## L12 PtPd3 (Pm-3m)
DFT-PBE results
directionally averaged bare plasma frequency: 6.788 eV
direction-averaged resistivity scaling figure of merit (ρ0λ): 4.500 10⁻¹⁶ Ω m²
alloy formation energy referenced to the Fm-3m phases of palladium and platinum: -20.56 meV per atom

## Ga5InS6, isolated sheet
DFT-PBEsol results
remark: doubtful
ionization energy: 6.31 eV

## (010) ZnCdSe2 surface (Pmc21), 21.6-Å-thick slab
DFT (LDA) results
ionization energy: 5.60 eV

## BiSbTe3, neutral Bi-on-Sb antisite in a sheet, 20-atom cell, from the pure elements
DFT (LDA) results
remark: doubtful: it includes the strain energy of another functional's geometry
defect formation energy: -0.26 eV

## (100) tetragonal HfO2 surface, 10.8-Å-thick slab
HSE06@PBE results
computed band gap: 5.52 eV
experiment: HfO2 (phase not stated): band gap = 5.6 eV (approximate, gate dielectric)

## MoO3 (P4/nmm)
DFT-PBE results
remark: doubtful
Hill shear modulus: 58.90 GPa
aggregate Young's modulus Y (VRH): 141.3 GPa
elastic stiffness constant C11: 262.0 GPa
elastic stiffness constant C12: 132.1 GPa
elastic stiffness constant C13: 46.51 GPa
elastic stiffness constant C33: 43.80 GPa

## TaN, film, in (11-20) orientation,, t ≈ 7 Å, outermost Ta atoms replaced with Mo
HSEsol results
total magnetic moment per atom: 0.20 μ_B/atom

## lautite (CuAsS), (001) face, 5.5-Å-thick slab
DFT-PBE results
surface formation energy: 0.79 J/m²

## NbW2MoS8 (P-6m2)
SCAN results
remark: doubtful: it includes the strain energy of another functional's geometry
formation energy: -0.97 eV/atom

## Ru9Hg3BC2 (P-3m1)
RPBE results
remark: doubtful: it includes the strain energy of another functional's geometry
formation energy: 0.42 eV/atom

## SnGeO4 (Cmmm), (010) surface, 13.1 Å film
DFT (LDA) results
ionization energy: 7.76 eV

## (010) NbTaO5 surface (P21/m), 5.7-Å-thick slab
DFT-PBEsol results
surface formation energy: 0.72 J/m²